* B₂CaPt₈Sr (P6/mmm), C-on-B substitution, C doping level: 16.7%: DFT-LDA density of states within about 0.4 eV of the Fermi energy 0.493 states/eV per atom
* FeGeTa (Pnma), (010)-oriented surface, 5.7 Å thick film: r2SCAN meta-GGA workfunction 4.5 eV
* Pt6Ni2Al, (001) film, about 8 Å thick (on the ordered crystal's own axes), with Pd for the outermost Pt: HSE06 hybrid DFT (remark: doubtful) workfunction 4.7 eV
* beta-F₆Li₃V, neutral vacant F site (site 1 of 9), supercell size: 60 atoms: HSE06 hybrid DFT (remark: doubtful) theoretical largest E_g near the Fermi energy 2.553 eV
* Ga₂NiV (P4/mmm), (110)-oriented surface, 5.7 Å thick film: DFT (PBEsol) (remark: doubtful) workfunction 4.6 eV
* AlFeMgO₄ (Imma): PBEsol+U highest spin moment of any atom 4.215 μB
* Mo₃Se₈Ti (Pmm2), As-on-Se substitution (site 3 of 4), site fraction 1/16: r2SCAN meta-GGA density of states within about 0.4 eV of the Fermi energy 0.467 states/eV per atom
* PdTiZr (P4/nmm), (100)-oriented surface, 7.9 Å thick film: r2SCAN meta-GGA (remark: doubtful: the average over energy may be far from the value at the Fermi level itself, and can even change the other way) density of states within about 0.2 eV of the Fermi energy 0.927 states/eV per atom
* NiAs-type AlP (P6₃/mmc): WC theoretical band gap 0.0 eV [measured: AlP (F-43m): band gap = 2.45 eV (300 K, indirect)]
* beta-Al2TiO5 (Cmcm), As substituting for Al, 1 in 12: BEEF-vdW (remark: doubtful: it includes the strain energy of another functional's geometry) substitutional energy 6.3 eV
* beta-B₄FeO₇: r2SCAN meta-GGA highest spin moment of any atom 3.510 μB
* In2PbCl2Br2 (P-1): rVV10 unit-cell edge length a 4.310 angstrom, cell length b 7.414 angstrom, c lattice constant 8.268 angstrom